Computed values

In2P2S2Te5Se (P1, triclinic), -0.5% uniaxial strain along [010] / PET-OMAD-S (machine-learned potential) / volume 30.0 Å³ per atom
NiBaCl6 (R-3m, rhombohedral) / PET-OMAD-S (machine-learned potential) / volume 23.3 Å³ per atom
Cd6TeS4Se (Cm, monoclinic) / PET-OMAD-S+D3(BJ) (machine-learned potential) / volume 25.9 Å³ per atom
Ti2AuC (P63/mmc) / HSE06 / volume 13.7 Å³ per atom